DFT results

Calculations on acetic acid adsorbed on bare NiO(100) (coverage 0.73 per nm², intact) with r2SCAN+rVV10 (remark: no Hubbard U; at best metastable, as a reacted form is lower in r2SCAN+rVV10) yield a deformation energy of the surface of 0.18 eV, a deformation energy of the adsorbate of 0.35 eV, an interaction energy of the deformed adsorbate and surface of -1.82 eV and a nonlocal dispersion term of the adsorption energy of -0.25 eV.

With r2SCAN+rVV10, we obtain for ZnEt2 adsorbed on Pt(111), with a quarter layer of O in fcc hollows (2×2) (molecularly adsorbed at 0.94 per nm²) (remark: at best metastable, as a reacted form is lower in r2SCAN+rVV10) a deformation energy of the surface of 0.09 eV, a deformation energy of the adsorbate of 0.39 eV, an interaction energy of the deformed adsorbate and surface of -1.65 eV and a nonlocal dispersion term of the adsorption energy of -0.63 eV.

With r2SCAN+rVV10, we obtain for SiH2(NMe2)2 adsorbed on Si(111), with one H on each top Si atom (molecularly adsorbed at 0.87 per nm²) a deformation energy of the surface of 0.01 eV, a deformation energy of the adsorbate of 0.03 eV, an interaction energy of the deformed adsorbate and surface of -0.43 eV and a nonlocal dispersion term of the adsorption energy of -0.35 eV.

Calculations on CO2 on wurtzite ZnO(0001) hydroxylated with 5.6 bridging OH per square nanometre (molecularly adsorbed at 0.92 per nm²) with r2SCAN+rVV10 (remark: the slab has an unscreened polarization field; a bond of the surface opens) yield a deformation energy of the surface of 3.01 eV, a deformation energy of the adsorbate of 3.31 eV, an interaction energy of the deformed adsorbate and surface of -7.93 eV, a nonlocal dispersion term of the adsorption energy of -0.19 eV, a zero-point energy change on adsorption of 0.07 eV and a highest harmonic wavenumber of the adsorbate of 1457 cm-1.

With r2SCAN+rVV10, we obtain for OH on a fluorinated rutile GeO2(110) slab with 5.6 terminal and 5.6 bridging F per square nanometre (molecularly adsorbed at 0.93 per nm²) a deformation energy of the surface of 0.02 eV, a deformation energy of the adsorbate of 0.00 eV, an interaction energy of the deformed adsorbate and surface of -0.34 eV, a nonlocal dispersion term of the adsorption energy of -0.09 eV, a zero-point energy change on adsorption of 0.05 eV and a highest harmonic wavenumber of the adsorbate of 3670 cm-1.

Calculations on tBuNH2 adsorbed on bare monoclinic ZrO2(-111) (molecularly adsorbed at 0.75 per nm²) with r2SCAN+rVV10 yield a deformation energy of the surface of 0.30 eV, a deformation energy of the adsorbate of 0.07 eV, an interaction energy of the deformed adsorbate and surface of -2.01 eV and a nonlocal dispersion term of the adsorption energy of -0.42 eV.

Calculations on aniline adsorbed on AlN(10-10), with one NH2 on each top Al and one H on each top N (molecularly adsorbed at 1.08 per nm²) with r2SCAN+rVV10 yield a deformation energy of the surface of 0.07 eV, a deformation energy of the adsorbate of 0.01 eV, an interaction energy of the deformed adsorbate and surface of -0.72 eV and a nonlocal dispersion term of the adsorption energy of -0.31 eV.

With r2SCAN+rVV10, we obtain for ZrCl4 adsorbed on bare TiC(100) (coverage 0.82 per nm², intact) a deformation energy of the surface of 0.49 eV, a deformation energy of the adsorbate of 2.36 eV, an interaction energy of the deformed adsorbate and surface of -5.72 eV, a nonlocal dispersion term of the adsorption energy of -0.69 eV, a zero-point energy change on adsorption of 0.04 eV and a highest harmonic wavenumber of the adsorbate of 348 cm-1.